Calculations on the reaction AlCH3(g) → AlCH3* (adsorption of a growth species) on H-terminated GaN(000-1) (fractional H surface coverage 0.75, slab supercell with 1.05 nm² surface area per side) with RPBE//r²SCAN+rVV10 (remark: not checked against measurements) yield an adsorption energy E_ads (negative if bound) of -0.91 eV.

Calculations on Cl adsorbed on Si-terminated NbSi2(10-12) (1.0 Cl/nm², most stable site) with RPBE on rescaled rev-vdW-DF2 geometries (remark: the same calculation in rev-vdW-DF2 missed its lab check on pure metals; a host atom moved far off its site) yield an E_ads(Cl) with μ_Cl = E(HCl, g) − ½ E(H2, g), negative if exothermic of -0.85 eV.

Calculations on atomic sulfur on Ti(0001) (1.9 S/nm², most stable site) with r²SCAN+rVV10 on rescaled rev-vdW-DF2 geometries (remark: the same calculation in rev-vdW-DF2 missed its lab check on pure metals; magnetic, but relaxed without spin) yield a formation energy of adsorbed S from H2S(g) with H2(g) as by-product (negative means exothermic) of -3.73 eV.

With rev-vdW-DF2//r²SCAN+rVV10, we obtain for the reaction InCH3(g) → InCH3* (adsorption of a growth species) on clean (111) surface of silicon in its 2×2 adatom reconstruction (A = 1.54 nm² per surface cell) (remark: not checked against measurements; includes a rearrangement of the surface) an adsorption energy E_ads (negative if bound) of -1.68 eV.

Calculations on S adsorbed on Si/Ti-terminated Ti5Si3(0001) (2.1 S/nm², most stable site) with BEEF-vdW on rescaled rev-vdW-DF2 geometries (remark: the same calculation in rev-vdW-DF2 missed its lab check on pure metals) yield a formation energy of adsorbed S from H2S(g) with H2(g) as by-product (negative means exothermic) of -3.00 eV.

With HSE06-D3(BJ)//r²SCAN+rVV10, we obtain for the reaction As2(g) → As2* (adsorption of a growth species) on bare AlSb(110) surface (A = 1.61 nm² per surface cell) (remark: not checked against measurements) an adsorption energy E_ads (negative if bound) of -2.06 eV.

With RPBE on rescaled rev-vdW-DF2 geometries, we obtain for Si adsorbed on Al-terminated NiAl(100) (1.5 Si/nm², most stable site) (remark: the same calculation in rev-vdW-DF2 missed its lab check on pure metals; the clean slab may be magnetic) a Si adsorption energy relative to bulk Si, negative when exothermic of -0.90 eV.

Calculations on atomic F on the Si-terminated hexagonal MoSi2(10-11) surface (1.4 F/nm², most stable site) with BEEF-vdW on rescaled rev-vdW-DF2 geometries (remark: the same calculation in rev-vdW-DF2 missed its lab check on pure metals) yield an E_ads(F) with μ_F = E(HF, g) − ½ E(H2, g), negative if exothermic of -1.21 eV.

With r²SCAN+rVV10, we obtain for one Ar atom on free-standing monolayer H-phase MoSe2 with a single Se → O substitution in the upper Se layer (remark: r2SCAN+rVV10 missed its lab check on the few such cases measured) an E_ads in the upper-side physisorption well (negative = bound) of -0.160 eV and an adsorption energy (in its physisorption well on the way out below, negative if bound) of -0.089 eV.

With r²SCAN+rVV10, we obtain for the reaction AlCH3(g) → AlCH3* (adsorption of a growth species) on 2×2 In adatom structure of clean InN(0001) (A = 1.30 nm² per surface cell) (remark: not checked against measurements) an adsorption energy E_ads (negative if bound) of -3.01 eV.

With r²SCAN+rVV10 on rescaled rev-vdW-DF2 geometries, we obtain for atomic B on the N-terminated ε-TaN(10-11) surface (1.2 B/nm², most stable site) (remark: the same calculation in rev-vdW-DF2 missed its lab check on pure metals) a ΔE_B = E(B*) + (3/2) E(H2, gas) − E(*) − E(BH3, gas) of -0.36 eV.

With r²SCAN+rVV10, we obtain for one O2 molecule on free-standing graphene with a divacancy whose 4 rim atoms are replaced by N (remark: r2SCAN+rVV10 missed its lab check on the few such cases measured; the molecule can also react with the sheet) an E(physisorbed system) − E(clean surface) − E(free adsorbate) of -0.161 eV.